First-principles data

We ran DFT (r2SCAN) on Re₂Si (space group No. 189) and found that its density is 15.71 g/cm³, its energy above competing phases is 341 meV/atom, its cohesive energy is 6.50 eV/atom and its states at Fermi level is 0.50 per eV per atom.
When V(110) deposited on polar orthorhombic hafnia-type ZrO₂(110) is calculated with r2SCAN+rVV10 (remark: this method failed a lab check: a work of adhesion's change between two substrates), the work of separation is 2.53 J/m², the work of adhesion (at most twice the metal's surface energy) is 2.53 J/m² and the contact angle is 97.8 degrees.
When the β-Al₀.₅In₀.₂₅Ga₁.₂₅O₃/β-(Al₀.₇₅Ga₀.₂₅)₂O₃ heterojunction, coherently strained to (010)-oriented β-Al₀.₂₅Ga₁.₇₅O₃ is calculated with a dielectric-dependent hybrid + spin-orbit coupling (remark: this method failed a lab check: barrier for holes), the hole barrier from the first layer into the second is 0.242 eV.
We ran r2SCAN+rVV10 with HSE06 band edges on BiOI(001) (P4/nmm) grown on NaBr(100) (Fm3̄m) and found that its valence offset (film less substrate) is -0.0351 eV and its conduction offset (film less substrate) is -3.36 eV.
When AlP(110) (F4̄3m) grown on SrH₂(100) (Pnma) is calculated with r2SCAN+rVV10, the work of separation is 1.44 J/m², the shortest distance across is 1.65 Å and the interface dipole is 1.33 eV.
We ran r2SCAN+rVV10 on FeCo(110) (Pm3̄m) grown on ZnF₂(100) (P4₂/mnm) and found that its shortest distance across is 1.96 Å and its interface dipole is -0.388 eV.
We ran DFT (r2SCAN) on the (111) surface of Mo5B6 (space group Cmmm) and found that its surface energy is 2.29 J/m².
We ran r2SCAN+rVV10 on Li₂S(111) (Fm3̄m) grown on CaZn₂P₂(0001) (P3̄m1), fit 2 and found that its work of separation is 0.443 J/m², its shortest distance across is 2.61 Å and its interface dipole is -1.21 eV.
We ran r2SCAN+rVV10 on NdPt₂(111) (Fd3̄m) grown on AlN(112̄0) (P6₃mc) and found that its shortest distance across is 2.17 Å and its interface dipole is 0.225 eV.
We ran DFT (r2SCAN) on a (001)-oriented surface of Ta₂N₃Cl (space group No. 12) and found that its ionization potential is 6.90 eV.
We ran DFT (r2SCAN) on the amorphous Al₂O₃–W interface (remark: a learned potential made the glass) and found that its work function of the parted electrode is 4.41 eV and its unrelaxed work of separation is 2.44 J/m².
We ran r2SCAN+rVV10 on TiB(001) (Pnma) grown on MgAl₂C₂(0001) (P3̄m1) and found that its shortest distance across is 1.66 Å and its interface dipole is 0.840 eV.
We ran r2SCAN+rVV10 on Cmcm Pd3S(001) on Pm-3m BaZrO3(110) and found that its shortest distance across is 2.17 Å and its interface dipole is 0.770 eV.
We ran r2SCAN+rVV10 with HSE06 band edges on a HoRh(100) (Pm3̄m)/GaN(112̄0) (P6₃mc) Schottky contact (remark: this method failed a lab check: a barrier's change between two metals on one substrate; 4f levels left out) and found that its electron barrier is 1.21 eV and its hole barrier is 1.99 eV.
When BaO(100) (Fm3̄m) grown on RbH(100) (Fm3̄m) is calculated with r2SCAN+rVV10 with HSE06 band edges, the valence offset (film less substrate) is 0.537 eV and the conduction offset (film less substrate) is -0.138 eV.
We ran r2SCAN+rVV10 on Nb₅N₆(101̄0) (P6₃/mcm) grown on PbTe(100) (Fm3̄m) (remark: this method failed a lab check: work of separation) and found that its work of separation is 1.74 J/m².
We ran hybrid DFT (HSE06) on Al₂MgO₄ spinel and found that its computed least direct gap is 7.19 eV.
When I-42d CuBS2(103) on P63/mmc BN(0001) is calculated with r2SCAN+rVV10 with HSE06 band edges, the valence offset (film less substrate) is 0.914 eV and the conduction offset (film less substrate) is -1.87 eV.
We ran r2SCAN+rVV10 with HSE06 band edges on Pm-3m PrCd(100) on I4/mmm Cs2HgO2(001) (remark: this method failed a lab check: a barrier's change between two metals on one substrate; 4f levels left out) and found that its electron barrier is 1.33 eV and its hole barrier is 2.07 eV.
We ran r2SCAN+rVV10 with HSE06 band edges on Ar(110) (Fm3̄m) grown on InGaZnO₄(112̄0) (R3m) and found that its valence offset (film less substrate) is -4.04 eV and its conduction offset (film less substrate) is 3.39 eV.
We ran r2SCAN+rVV10 with HSE06 band edges on V(110) deposited on Zr-terminated SrZrO₃(010) and found that its electron barrier is 1.17 eV.
When Ta₂BiY₂LaO₁₂ (space group No. 13) is calculated with DFT (r2SCAN), the volume is 13.1 Å³ per atom.
When RuO₂(100) (P4₂/mnm) grown on Pd₃B(001) (Pnma) is calculated with r2SCAN+rVV10, the work of separation is 2.27 J/m², the shortest distance across is 1.32 Å and the contact potential is 0.807 eV.
When a Ru₅Si₃(010) (Pbam)/InF₃(011̄2) (R3̄c) Schottky contact, fit 2 is calculated with r2SCAN+rVV10 with HSE06 band edges (remark: this method failed a lab check: a barrier's change between two metals on one substrate), the electron barrier is 0.910 eV and the hole barrier is 5.53 eV.
When R-3c CaCO3(0001) on I41/a SrAu2O4(110) is calculated with r2SCAN+rVV10, the work of separation is 1.37 J/m², the shortest distance across is 2.09 Å and the interface dipole is -1.45 eV.
We ran r2SCAN+rVV10 on TaAs₂(101̄) (C2/m) grown on CuI(101̄0) (P6₃mc) and found that its shortest distance across is 2.36 Å and its interface dipole is 0.225 eV.
We ran DFT (r2SCAN) on cubic spinel In₂ZnO₄ and found that its bulk modulus is 157 GPa.
We ran r2SCAN+rVV10 on Fe(110) (Im3̄m) grown on MgF₂(101) (P4₂/mnm), fit 2 (remark: this method failed a lab check: work of separation) and found that its work of separation is 0.778 J/m².
We ran r2SCAN+rVV10 with HSE06 band edges on MoSeS on HgI2 and found that its electron barrier from the lower sheet into the upper is -0.472 eV.
We ran DFT (r2SCAN) on (P,Al)O_x-inserted amorphous SiO₂/HfO₂ (inserted cations: 75% P, 25% Al) (remark: a learned potential made the glass) and found that its added thickness is 3.42 Å and its energy per cation from its crystalline oxide is -0.634 eV.
When Fm-3m Co2FeAl(110) on Pnma CaSnO3(100), fit 3 is calculated with r2SCAN+rVV10, the shortest distance across is 1.85 Å and the interface dipole is 0.630 eV.
We ran r2SCAN+rVV10 on MgF₂(110) (P4₂/mnm) grown on KCl(110) (Fm3̄m), fit 4 and found that its work of separation is 0.664 J/m², its shortest distance across is 2.37 Å and its interface dipole is 2.59 eV.